Calculated properties

## iridium aluminum boride (Ir6Al2B), (111) slab, ~9 Å thick, indexed on the ordered crystal's axes
MS-PBEl results
DOS within ~0.2 eV of EF: 0.895 states/eV per atom

## CdHgO2 [Pmmn]
rev-vdW-DF2 results
ΔHf: -0.73 eV atom⁻¹

## La3Ru2Cu4 intermetallic [C2/m], (010) slab, d_slab = 4.2 Å
vdW-DF3-opt2 results
E_vac − EF: 3.53 eV

## WCo2Al intermetallic [P4/mmm], Mo substituting for W, site fraction 1/8
PBEsol results
DOS within ~0.4 eV of EF: 0.575 states/eV per atom

## palladium platinum germanide (Pd3PtGe2) [C2/c]
PBEsol results
remark: doubtful: it relaxed to a cell whose proportions differ from the given one's by over 8%
incompressibility: 179 GPa

## francium lutetium selenide (FrLuSe2), (11-20) slab, ~8 Å thick, indexed on the ordered crystal's axes, outermost Fr replaced by Rb
HSEsol results
CBM depth below vacuum: 2.15 eV

## mercury zinc sulfide (HgZn2S3) [R3m], Cu substituting for Zn (site 1 of 2), site fraction 1/8
WC results
remark: doubtful: the moment doesn't fit the electron count, so bands are partly filled on this k-mesh
calculated largest energy gap near the Fermi level: 0.452 eV
calculated HOMO-LUMO gap: 0.000 eV

## Ge3S2I2 [C2/m]
HSE06 results
calculated electronic band gap: 1.32 eV

## 2H-NbSe2
r²SCAN+D3(BJ) results
DOS within ~0.4 eV of EF: 0.705 states/eV per atom

## ZrO2 [C2/m], neutral Zr vacancy (site 2 of 2), 36-atom cell, O-rich
SCAN+rVV10 results
remark: doubtful: it includes the strain energy of another functional's geometry
formation enthalpy: 6.14 eV

## magnesium tin oxide (MgSn2O3) [Pmmn], neutral vacant O site (2-fold site), supercell size: 24 atoms, reference: pure elements
HSE06+D3(BJ) results
remark: doubtful: it includes the strain energy of another functional's geometry
formation enthalpy: 5.18 eV

## In5As2Sb3 [Cm], (010) surface, 9.0 Å film
HSE12 results
calculated direct band gap: 1.540 eV
observed: bulk InAs0.4Sb0.6 (alloy, F-43m): optical gap 0.1 eV (298 K, approximate composition of gap minimum; may be raised by Moss-Burstein shift, optical absorption)

## Al2Ga4N3P3 [P2], neutral vacant N site (next to 2 Al and 2 Ga), supercell size: 24 atoms, reference: pure elements
LDA results
remark: doubtful: it includes the strain energy of another functional's geometry
formation enthalpy: 2.96 eV

## Ba2CaReO6 [I4/m], (100) surface, 5.9 Å film
PBEsol results
E_vac − EF: 2.39 eV

## Sc4Zn3Al intermetallic [R-3m]
PET-OMAD-S (machine-learned potential) results
remark: without LO-TO splitting
ω_max(Γ): 299 cm⁻¹

## chromium palladium phosphide (CrPdP) [P-62m]
HSE06 results
DOS within ~0.2 eV of EF: 0.135 states/eV per atom
spin polarization around the Fermi energy: -12.36 %
maximum site-projected spin moment: 3.478 Bohr magnetons

## hafnium niobium titanium carbide (Hf2Nb2Ti3C7) [R-3m], B substituting for C (next to 3 Hf and 3 Nb), B doping level: 14.3%
PBEsol results
DOS within ~0.4 eV of EF: 0.236 states/eV per atom

## Al5Lu3O12 garnet
SevenNet-l3i5 (machine-learned potential) results
ΔHf: -3.31 eV atom⁻¹

## In7TiAs5Sb3 [Cm], well-separated dopants
r²SCAN+D3(BJ) results
remark: doubtful: it includes the strain energy of another functional's geometry
pair interaction energy (negative = attractive): -0.166 eV

## cerium iron arsenide (CeFe4As12) [Im-3], neutral N interstitial, supercell size: 34 atoms, reference: pure elements
optB86b-vdW results
remark: doubtful: it includes the strain energy of another functional's geometry
formation enthalpy: 2.38 eV

## YbAl3 intermetallic, (311) slab, thickness ≈ 8 Å, Ga substituted for the outermost Al
HSE06 results
calculated electronic band gap: 0.00 eV

## sodium strontium lanthanum sulfide (NaSr2LaS4) [P2/m], neutral Na antisite on the La site, 32-atom simulation cell
r2SCAN results
remark: doubtful: the moment doesn't fit the electron count, so bands are partly filled on this k-mesh
net spin magnetic moment per cell: 1.718 Bohr magnetons
maximum site-projected spin moment: 0.295 Bohr magnetons

## titanium nickel germanide (TiNi6Ge) [P4/mmm]
LDA results
DOS within ~0.4 eV of EF: 0.605 states/eV per atom

## Sc6SiSe3S2 [C2/m], (010) surface, 16.8 Å film
HSEsol results
calculated electronic band gap: 0.00 eV

## scandium vanadium oxide (Sc2V3O8) [C2/m], (100) slab, d_slab = 14.9 Å
HSE06 results
IP: 2.44 eV

## lanthanum platinum phosphide (La2Pt8P) [Cm], neutral Pt antisite on the La site, 33-atom simulation cell
HSE06 results
DOS within ~0.4 eV of EF: 0.373 states/eV per atom

## zinc indium aluminum oxide (Zn2In3AlO8) [R-3m], Pb substituting for In, site fraction 1/6
HSE06 results
remark: doubtful: it includes the strain energy of another functional's geometry
substitution energy: 3.43 eV

## PdPt5NiSn intermetallic [Pmmm]
r2SCAN results
ρ: 17.14 g/cm3
mean distance to the closest neighbouring atom: 2.731 Å
lattice parameter a: 3.913 Å
cell length b: 5.541 Å
lattice parameter c: 5.626 Å
average bond length from Pd to its 12 closest atoms: 2.786 Å

## Cs2N3Br [P4/mbm]
HSE06 results
volume: 28.8 Å³ per atom

## Nb6Mo5Al intermetallic [Immm], (001) slab, d_slab = 6.8 Å
PBEsol results
DOS within ~0.2 eV of EF: 1.127 states/eV per atom

## Nb3Ru4Cu intermetallic [I4/mmm], (100) slab, d_slab = 8.8 Å
HISS results
remark: doubtful: it includes the strain energy of another functional's geometry
surface energy σ: 2.95 J/m^2

## silver phosphide (Ag8P) [I4/mmm], (110) slab, d_slab = 12.1 Å
HSE06 results
calculated electronic band gap: 0.00 eV